Calculated properties

- single Ru adatom on free-standing pristine monolayer 1H-WSe$_2$ under 6% biaxial tensile strain: RPBE on r2SCAN+rVV10 geometries (remark: not checked against measurements; a trap on the path costs more to leave) penetration barrier through the sheet from the landing site 0.12 eV
- one Rh adatom on freestanding intact graphene with the in-plane lattice expanded by 4% biaxially: RPBE on r2SCAN+rVV10 geometries (remark: not checked against measurements) penetration barrier through the sheet from the landing site 7.23 eV
- isolated V atom on unsupported graphene with a divacancy whose rim has 4 C sites occupied by O: HSE06+rVV10 on r2SCAN+rVV10 geometries (remark: not checked against measurements; leaving the opening costs more) penetration barrier through the sheet from the landing site 0.03 eV, energy barrier for passing through the monolayer from its lowest-energy site 0.47 eV
- single Pd atom on freestanding 1H-NbS$_2$ monolayer with an S divacancy formed by removing the top and bottom S atoms of one column: r2SCAN+rVV10 on rev-vdW-DF2 geometries (remark: not checked against measurements; noisy, as this method makes the sheet falsely magnetic) penetration barrier through the sheet from the landing site 1.44 eV